## Li<sub>2</sub>LaTcN<sub>4</sub> [Pmn2<sub>1</sub>]
r²SCAN results
average partial charge on lithium by Bader partitioning: 0.88 e
average partial charge on lanthanum by Bader partitioning: 2.00 e
average partial charge on technetium by Bader partitioning: 2.00 e
average partial charge on nitrogen by Bader partitioning: -1.44 e

## NaScVCl<sub>6</sub> [P-31c]
r2SCAN+U results
average partial charge on sodium by Bader partitioning: 0.90 e
average partial charge on scandium by Bader partitioning: 2.03 e
average partial charge on vanadium by Bader partitioning: 1.46 e
average partial charge on chlorine by Bader partitioning: -0.73 e